formula; symmetry; system; theory; result
orthorhombic F2NP; No. 36; Sn_P, 1/8 substitution; optB88-vdW; "net spin moment of the cell 1.003 μB; largest spin moment on one atom 0.443 μB"
hexagonal Al5Si; No. 189; (10-10) surface, film thickness 8.4 Å; HSE12s; work function 4.21 eV
orthorhombic Mo4Nb2W; No. 42; Ta_Nb (next to 2 Mo, 4 Nb and 2 W), 12.5% Ta doping; DFT-r2SCAN; density of states within about 0.4 eV of the Fermi level 0.553 states/eV per atom
SrCu2Sn; P63/mmc; -; DFT-r2SCAN; lowest optical phonon at the zone centre (negative if imaginary) 41.69 cm⁻¹
rhombohedral Al2Cu2Ni; No. 160; In_Al (next to 6 Al and 6 Cu), 1/14 substitution; DFT-PBEsol; density of states within about 0.4 eV of the Fermi level 0.498 states/eV per atom
monoclinic HfO10Se2TiZr2; No. 8; -; HSE06+D3(BJ); calculated band gap 1.33 eV
Sc4Ru7Ge6; Im-3m; Si substituting for Ge, 1 in 12; DFT-HSE06; density of states within about 0.4 eV of the Fermi level 0.540 states/eV per atom
cubic InPtSr; No. 198; (0 0 1) surface, film thickness 10.5 Å; DFT-HSE06; work function 3.53 eV